gaseous GeHFCl2, name: dichlorofluorogermane
functional: G0W0@ωB97X-D3(BJ)//ωB97X-D3(BJ)
remark: not checked against measurements
binding energy of occupied level 9 (counted from the highest, with levels of like energy grouped): 25.5 eV
binding energy of occupied level 10 (counted from the highest, with levels of like energy grouped): 26.2 eV
binding energy of occupied level 11 (counted from the highest, with levels of like energy grouped): 36.7 eV

gaseous SiF(NCO), name: fluoro(isocyanato)silicon
functional: G0W0@ωB97X-D3(BJ)//ωB97X-D3(BJ)
remark: not checked against measurements
binding energy of occupied level 9 (counted from the highest, with levels of like energy grouped): 20.4 eV
binding energy of occupied level 10 (counted from the highest, with levels of like energy grouped): 29.4 eV
binding energy of occupied level 11 (counted from the highest, with levels of like energy grouped): 34.6 eV
binding energy of occupied level 12 (counted from the highest, with levels of like energy grouped): 37.3 eV